Simulation summary

r2SCAN+rVV10 predicts that ordered AuInSe₀.₅S₁.₅ (space group #5) has a ΔE_hull of 128 meV per atom, a cohesive energy (E_coh) of 3.48 eV per atom, a mass density of 6.73 g/cc and a SOC-corrected formation energy of -0.365 eV per atom.
r²SCAN gives Cu₂ZrSb₂O₄Se₂ (space group #139) a principal EFG component Vzz at the Cu site of -0.99 ×10²¹ V/m², an asymmetry parameter of the electric field gradient at Cu of 0.00, a modulus of the copper nuclear quadrupole coupling e²Qq/h of 5.28 MHz, a position of the highest-frequency peak in the copper NQR spectrum of 2.64 MHz, a principal EFG component Vzz at the Zr site of 0.93 ×10²¹ V/m² and an asymmetry parameter of the electric field gradient at Zr of 0.00.
r²SCAN predicts that SrCdPF (space group #129) has a mean atomic volume of 20 Å³ per atom.
r²SCAN gives Tl₂CrO₄ (space group #62) a n(Tl 6s) per atom summed over filled states of 1.8, a VBM-referenced center of mass of the occupied Tl 6s partial DOS of -2.56 eV, a n(Tl 6p) per atom summed over filled states of 0.5, a VBM-referenced center of mass of the occupied Tl 6p partial DOS of -3.20 eV, a n(Cr 3d) per atom summed over filled states of 3.9 and a VBM-referenced center of mass of the occupied Cr 3d partial DOS of -3.94 eV.
r²SCAN gives La₈Ag₂Zn (space group #12) a formation energy of -0.2 eV per atom.
r2SCAN with spin–orbit coupling gives BaZn₂V₂O₈ (space group #147) a spin-splitting energy ΔE (VB) of 0.00 meV, a spin-splitting coefficient αVB of 0.00 eV Å, a SOC-induced conduction-band spin splitting of 0.00 meV and a spin-splitting coefficient αCB of 0.00 eV Å.
r2SCAN+rVV10 predicts that ordered Rb₀.₅Na₀.₅ScCl₄ (space group #148) has a basal-plane hole effective mass of 13 m0 and an effective mass of holes in the c direction of 3.4 m0.
r²SCAN gives ZrPd₆Te (space group #123) an ε″ (interband, 0.5 eV) of 61, an ε″ (interband, 0.75 eV) of 31, an ε″ (interband, 1 eV) of 25, an ε″ (interband, 1.25 eV) of 23, an ε″ (interband, 1.5 eV) of 17 and an ε″ (interband, 2 eV) of 24.
r²SCAN predicts that Ti₄ZnGa₅ (space group #83) has a shear modulus μ of 78.9 GPa, an elastic modulus (E) of 194 GPa, a Poisson ratio of 0.23, a mass density of 6.51 g/cc, a hydrostatic bulk modulus of 119 GPa and a universal elastic anisotropy (AU) of 0.37.
r2SCAN shifted to the HSE06 gap with spin–orbit coupling gives FrAlPo₂ (space group #15) a n(589 nm) for E ⊥ bc of 2.78, a refractive index along the b axis at 589 nm of 3.05 and a refractive index at 589 nm for light polarized along c of 3.17.
r²SCAN gives Ba₃EuPa₂O₉ (space group #5) a spin splitting between the valence band edges of 3.63 eV and an opposite-spin conduction band edge above the CBM of 0.13 eV.
r²SCAN gives RaZrO₃ (space group #221) a n(Zr 4d) per atom summed over filled states of 1.8, a VBM-referenced center of mass of the occupied Zr 4d partial DOS of -2.55 eV, a n(O 2p) per atom summed over filled states of 5.1 and a VBM-referenced center of mass of the occupied O 2p partial DOS of -1.55 eV.
r²SCAN predicts that Ti₄Co₂Ga₅ (space group #10) has a DOS at EF of 0.37 per eV per atom.
r²SCAN predicts that Sc₄O₄S₃ (space group #38) has a b-axis hole effective mass of 0.35 m0, a mh* along a of 1.1 m0 and an effective mass of holes in the c direction of 2.3 m0.
r²SCAN gives LaIn6Bi (space group Cmmm) a resistivity–mean free path product along the worst axis of 15.0 ×10⁻¹⁶ Ω m².
r2SCAN shifted to the HSE06 gap predicts that Cu₂Mg₁₁O₁₃ (space group #12) has a n (λ = 589 nm, E at 38° to c) of 1.71, a n (λ = 589 nm, E at 36° to a) of 1.79 and a refractive index along the b axis at 589 nm of 2.05.